At the DFT (PBEsol) level, Ti3Mo3Al2 [Pmm2] shows an elastic-constant Debye temperature TD of 352.0 K.
At the DFT (PBEsol) level, CaSn2Te3 [P-3m1] shows an elastic-constant Debye temperature TD of 223.6 K.
At the DFT (PBEsol) level, Zn5SSe3Te [R3m] shows an elastic-constant Debye temperature TD of 272.5 K.
At the DFT (PBEsol) level, Cs3Au2I [P4/mmm] shows an elastic-constant Debye temperature TD of 109.8 K.
According to DFT (PBEsol), HfMoN2 [Pnnm] has an elastic-constant Debye temperature TD of 604.1 K.
According to PET-OMat-S (machine-learned potential), Li2HgSiSe3Te [Cm] has an elastic-constant Debye temperature TD of 192.2 K.
According to DFT (PBEsol), RuNiCu2Al4 [Pmmm] has an elastic-constant Debye temperature TD of 488.3 K.
At the hybrid DFT (HSE06) level, YNi4Al [Cmmm] shows an elastic-constant Debye temperature TD of 426.6 K. In the lab, YNi4Al (Haucke compound, P6/mmm) shows a Debye temperature of 449.4 K (polycrystal, calorimetric, low-temperature calorimetry).
At the SG4 level, LaHfIr2 [P4/mmm] shows an elastic-constant Debye temperature TD of 222.7 K.
At the DFT (r2SCAN) level, In3Al2As5 [I-4m2] shows an elastic-constant Debye temperature TD of 295.4 K.
At the DFT (PBEsol) level, Sc3CuGaAl2Ge2 [Amm2] shows an elastic-constant Debye temperature TD of 445.4 K.
At the hybrid DFT (HSE06) level, Y2SiS [R-3m] shows an elastic-constant Debye temperature TD of 381.9 K.
At the DFT (r2SCAN) level, Ir2NiGa [P4/mmm] shows an elastic-constant Debye temperature TD of 348.2 K.
According to hybrid DFT (HSE06), IrNiCu [I4mm] has an elastic-constant Debye temperature TD of 356.0 K.
At the PET-OMAD-S (machine-learned potential) level, Sc4HfTiIr6 [C2/m] shows an elastic-constant Debye temperature TD of 261.5 K.
According to MACE-MPA-0 (machine-learned potential), B3N2P [Imm2] has an elastic-constant Debye temperature TD of 970.9 K.